First-principles data

triclinic V2ZnSi3 [P1] by r²SCAN => largest atomic magnetic moment 1.59 μB, μ_0M_s 0.00 T, magnitude of the spin polarization at the Fermi level 6 %
orthorhombic CoIrO3 [Pmn21] by r²SCAN+U => largest atomic magnetic moment 2.44 μB, μ_0M_s 0.00 T, magnitude of the spin polarization at the Fermi level 0.00 %, FM stabilisation energy against the most favourable competing order -81 meV per magnetic atom
monoclinic Mn2Au2Te [P21/m] by r²SCAN+rVV10 (remark: the magnetic order is undecided) => largest atomic magnetic moment 4.20 μB, μ_0M_s 0.25 T, magnitude of the spin polarization at the Fermi level 5 %, FM stabilisation energy against the most favourable competing order -63 meV per magnetic atom
monoclinic MgV4O5 [C2/m] by r²SCAN+U => largest atomic magnetic moment 2.18 μB, μ_0M_s 0.00 T, FM stabilisation energy against the most favourable competing order -300 meV per magnetic atom
tetragonal Mn4IrPt2Ga [I-4m2] by r²SCAN => largest atomic magnetic moment 3.82 μB, μ_0M_s 0.00 T, magnitude of the spin polarization at the Fermi level 0.00 %, FM stabilisation energy against the most favourable competing order -172 meV per magnetic atom
Y3TiO6 [Cmc21] by r²SCAN+U => largest atomic magnetic moment 0.64 μB, μ_0M_s 0.00 T, FM stabilisation energy against the most favourable competing order -5 meV per magnetic atom
CrGeV2O6 [R3] by r²SCAN+rVV10 (remark: the magnetic order is undecided) => largest atomic magnetic moment 2.36 μB, μ_0M_s 0.00 T
rhombohedral Co2Te3 [R-3] by r²SCAN+rVV10 => largest atomic magnetic moment 1.83 μB, μ_0M_s 0.00 T, magnitude of the spin polarization at the Fermi level 0.00 %, FM stabilisation energy against the most favourable competing order -5 meV per magnetic atom
NiPd3Cu2 [P-3m1] by r²SCAN (remark: the magnetic order is undecided) => largest atomic magnetic moment 1.21 μB, μ_0M_s 0.23 T, magnitude of the spin polarization at the Fermi level 66 %, FM stabilisation energy against the most favourable competing order 2 meV per magnetic atom
tetragonal BaSrCu2O4 [P42/nnm] by r²SCAN+U => largest atomic magnetic moment 0.51 μB, μ_0M_s 0.00 T, FM stabilisation energy against the most favourable competing order -101 meV per magnetic atom
orthorhombic Mn3Zn2Ge5 [Aem2] by r²SCAN => largest atomic magnetic moment 3.29 μB, μ_0M_s 0.00 T, magnitude of the spin polarization at the Fermi level 0.00 %
triclinic Ni2InGaO5 [P-1] by r²SCAN+U (remark: the magnetic order is undecided) => largest atomic magnetic moment 1.71 μB, FM stabilisation energy against the most favourable competing order -36 meV per magnetic atom
monoclinic Li5Fe3Zr2Ti2O15 [C2/c] by r²SCAN => largest atomic magnetic moment 3.58 μB, μ_0M_s 0.00 T, FM stabilisation energy against the most favourable competing order -355 meV per magnetic atom
rhombohedral NiGaO3 [R3c] by r²SCAN+U => largest atomic magnetic moment 1.17 μB, μ_0M_s 0.25 T, magnitude of the spin polarization at the Fermi level 100 %, FM stabilisation energy against the most favourable competing order 60 meV per magnetic atom
cubic Cr4CH3 [Pm-3m] by r²SCAN => largest atomic magnetic moment 2.53 μB, μ_0M_s 0.06 T, magnitude of the spin polarization at the Fermi level 59 %
FeNiB [P4/nbm] by r²SCAN (remark: the magnetic order is undecided) => largest atomic magnetic moment 2.39 μB, μ_0M_s 1.10 T, magnitude of the spin polarization at the Fermi level 33 %, FM stabilisation energy against the most favourable competing order 3 meV per magnetic atom
Sr2HfZn [Pmma] by r²SCAN (remark: the magnetic order is undecided) => largest atomic magnetic moment 0.04 μB, μ_0M_s 0.01 T, magnitude of the spin polarization at the Fermi level 11 %
LiMnFeO3 [Cm] by r²SCAN+U => largest atomic magnetic moment 3.93 μB, μ_0M_s 0.00 T, FM stabilisation energy against the most favourable competing order -215.6 meV per magnetic atom
Au2RuMoO6 [Cmmm] by r²SCAN => largest atomic magnetic moment 0.55 μB, μ_0M_s 0.00 T, magnitude of the spin polarization at the Fermi level 0.00 %, FM stabilisation energy against the most favourable competing order -28 meV per magnetic atom
Mn2Al13 [P-1] by r²SCAN => largest atomic magnetic moment 2.23 μB, μ_0M_s 0.00 T, magnitude of the spin polarization at the Fermi level 0.00 %, FM stabilisation energy against the most favourable competing order -57 meV per magnetic atom
tetragonal Li2CrVO4 [P4122] by r²SCAN+U => largest atomic magnetic moment 2.39 μB, μ_0M_s 0.17 T, FM stabilisation energy against the most favourable competing order -53 meV per magnetic atom
hexagonal TiTa2V2C4As [P63/mmc] by r²SCAN (remark: the magnetic order is undecided) => largest atomic magnetic moment 0.35 μB, μ_0M_s 0.00 T, magnitude of the spin polarization at the Fermi level 0.00 %, FM stabilisation energy against the most favourable competing order -2 meV per magnetic atom
orthorhombic VAs2O5 [Cmc21] by r²SCAN+U => largest atomic magnetic moment 0.68 μB, μ_0M_s 0.00 T, FM stabilisation energy against the most favourable competing order -16 meV per magnetic atom
NiSi2O5 [P-1] by r²SCAN+U => largest atomic magnetic moment 1.70 μB, μ_0M_s 0.00 T, FM stabilisation energy against the most favourable competing order -1 meV per magnetic atom
monoclinic Sc3MoN4 [P2/c] by r²SCAN => largest atomic magnetic moment 0.93 μB, μ_0M_s 0.00 T
monoclinic Zr3Cu5 [P21] by r²SCAN (remark: the magnetic order is undecided) => largest atomic magnetic moment 0.06 μB, μ_0M_s 0.01 T
monoclinic MnPdGe2 [P21/m] by r²SCAN (remark: the magnetic order is undecided) => largest atomic magnetic moment 3.43 μB, μ_0M_s 0.55 T, magnitude of the spin polarization at the Fermi level 5 %, FM stabilisation energy against the most favourable competing order 0.0 meV per magnetic atom
monoclinic Ta2MoO7 [Cm] by r²SCAN+U+rVV10 (remark: the magnetic order is undecided) => largest atomic magnetic moment 1.08 μB, μ_0M_s 0.06 T, FM stabilisation energy against the most favourable competing order -15 meV per magnetic atom
rhombohedral Fe3Ga5O12 [R3] by r²SCAN (remark: the magnetic order is undecided) => largest atomic magnetic moment 3.83 μB, μ_0M_s 0.30 T, FM stabilisation energy against the most favourable competing order -199 meV per magnetic atom
Li8Mn3Si4O15 [C2] by r²SCAN+U => largest atomic magnetic moment 4.09 μB, μ_0M_s 0.00 T, FM stabilisation energy against the most favourable competing order -4 meV per magnetic atom
tetragonal Na2CuSiO4 [P42/m] by r²SCAN+U => largest atomic magnetic moment 0.68 μB, μ_0M_s 0.12 T, FM stabilisation energy against the most favourable competing order 2 meV per magnetic atom
trigonal Cd4Zn9Mn2Ge3S18 [P3m1] by r²SCAN => largest atomic magnetic moment 4.13 μB, μ_0M_s 0.00 T, FM stabilisation energy against the most favourable competing order -115 meV per magnetic atom